[DFT-LDA] ScSbSeTe2 in R3m, #160, point defect Cl_Te (next to 3 Sc), 7.14% Cl: electronic density of states near the Fermi level (within about 0.4 eV) = 0.184 states/eV per atom
[GGA-PBE] Pd2In3(10-10) surface in P-3m1, #164, 4.0 Å film: computed bandgap energy = 0.00 eV
[r2SCAN meta-GGA] 4H-SiC in P63mc, (10-10) surface, 10.7 Å film, hydrogen-capped: ionization potential (IP) = 5.17 eV
[GGA-PBEsol] Na2Au(101) surface in I4/mcm, #140, 8.8 Å film: mean NN distance = 2.889 Å, film thickness (nucleus to nucleus) = 7.562 Å, shortest interatomic distance d_min = 2.751 Å
[GGA-PBE] ordered Hf0.25Zr0.75O2 in I-42m, #121, point defect N_O (next to 1 Hf and 1 Zr), 1 in 16: a = 5.146 Å, lattice constant c = 10.46 Å, doped-site bond distance d_avg, averaged over the 2 nearest neighbours = 2.081 Å, volumetric strain based on volume per atom = 0.625 %
[GGA-PBEsol] Li2RhGa(110) surface in F-43m, #216, 8.4 Å film: electronic density of states near the Fermi level (within about 0.2 eV) = 0.438 states/eV per atom
[DFT-LDA] Zr2SSe3 in Cm (remark: doubtful: it includes the strain energy of another functional's geometry): formation energy from the elements = -1.42 eV per atom
[HSE06@PBE] calcite-type magnesium carbonate, neutral point defect V_O, 40-atom cell: computed widest DOS gap near the Fermi level EF = 4.988 eV, computed electronic gap between occupied and empty levels = 4.988 eV
[GGA-PBE] ScInAl2O6 in R3: atomic volume = 10.3 Å^3/atom
[optB88-vdW] ScAsSe2Te in R3m, #160, 2D sheet, 2 layers (remark: doubtful): work function φ = 6.64 eV
[LAK] TiSn3Se8 in C2/m, #12: electronic density of states near the Fermi level (within about 0.4 eV) = 0.150 states/eV per atom
[GGA-PBE] ordered Mg0.25Cd0.25Zn0.5O in P3m1, #156, neutral point defect H_i, 48-atom cell, from the pure elements: E_form = 0.58 eV
[GGA-PBEsol] TaW2C3 in Pm: electronic density of states near the Fermi level (within about 0.4 eV) = 0.459 states/eV per atom
[PBE+D3(BJ)] InGa3Se4 in P1: formation energy from the elements = -0.49 eV per atom
[PBE+rVV10L] Sn3CGe2 in P3m1, #156 (remark: doubtful): electronic density of states near the Fermi level (within about 0.2 eV) = 0.129 states/eV per atom
[HSE06 hybrid DFT] ordered InP0.5As0.5 in R3m, #160, neutral point defect V_In (next to 1 As and 3 P), 28-atom cell (remark: doubtful): total magnetic moment per cell = 3 μ_B
[HSE06@PBE] NaGaTe2(101) surface in I4/mcm, #140, 10.4 Å film: computed minimum direct band gap = 1.709 eV
[GGA-PBEsol] ordered Sc0.5Al0.5N(11-20) surface in P3m1, #156, 6.7 Å film: computed minimum direct band gap = 2.273 eV
[r²SCAN+D3(BJ)] ZrTiO4 in Pmma: atomic volume = 12.8 Å^3/atom
[r2SCAN meta-GGA] Sc2Ni2Sn in P4/mbm, #127: electronic density of states near the Fermi level (within about 0.4 eV) = 0.602 states/eV per atom
[HSE06@PBE] Cd2ZnS2Se in Imm2, (010) surface, 12.1 Å film: electron affinity χ = 3.98 eV
[MACE-MPA-0 (machine-learned potential)] La4ZrSi2O12 in R-3, #148 (remark: doubtful: the cell and its end members may not have kept one structure): mixing energy relative to La4Zr3O12 and La4Si3O12 in the R-3 structure = 13.28 meV per atom
[r²SCAN+rVV10] ZrMoSe4 in P-6m2, #187, point defect P_Se (next to 3 Zr), 1 in 16: a = 3.503 Å, lattice constant c = 12.77 Å, doped-site bond distance d_avg, averaged over the 3 nearest neighbours = 2.531 Å, volumetric strain based on volume per atom = -1.611 %
[HSE06 hybrid DFT] ordered Sc0.75In0.25N in P4/mmm, #123: computed widest DOS gap near the Fermi level EF = 1.398 eV, computed electronic gap between occupied and empty levels = 1.398 eV